With DFT-r2SCAN, we obtain for an In atom (bonded to 6 O; 3.56 Å from the defect) at an O vacancy (charge +2; the missing O was bonded to 3 In; nearest metals In at 2.3 Å, In at 2.4 Å, In at 3.0 Å, Ga at 3.5 Å and In at 3.6 Å) in low-density amorphous InGaZnO₄ (5.53 g/cm³) (remark: not checked against measurements; a learned potential made the glass; includes a lasting rearrangement of the glass; without the cell's charged background, about 0.2 eV higher per unit of positive charge; with the core hole its sign may differ) an initial-state In 1s core-level shift (CLS) from the mean In binding energy in the defect-free film of 0.10 eV and an initial-state In 1s core-level binding energy shift relative to the same atom in the defect-free structure of 0.07 eV.